Computed values

## Ruddlesden–Popper Sr3V2O7 in I4/mmm, gap: own, wavelength: 248, period: 100, width: 30, height: 150
r2SCAN+U, with independent particles results
n (film, λ = 248 nm): 2.07
thin-film extinction coefficient (k) at λ = 248 nm: 1.10

## Al3CoO6 in R3, rhombohedral, gap: G0W0, wavelength: 248, period: 100, width: 30, height: 150
r2SCAN+U with the gap of G₀W₀@r2SCAN, with independent particles results
n (film, λ = 248 nm): 2.39
thin-film extinction coefficient (k) at λ = 248 nm: 0.52